Calculated properties

formula  symmetry  system  functional  result
TiMo2 intermetallic  Fmmm  -2% uniaxial strain along [010]  DFT (PBE)  maximum first-shell Ti–neighbour separation r_max 2.748 Å; average lateral strain 0.659 %
YInF6  P4/mmm  -  r2SCAN+SOC  calculated energy band gap 5.36 eV
GeMgO2  P21/m  on the lattice of SnMgO2  DFT (PBEsol)  mean NN distance 1.998 Å; average distance from the Ge site to its 4 nearest neighbors 2.066 Å
Br3Cl3Cs2Pb2  P-4m2  +2% biaxial strain in the (001) plane  optB88-vdW  hole effective mass (harmonic mean over directions) 0.175 mₑ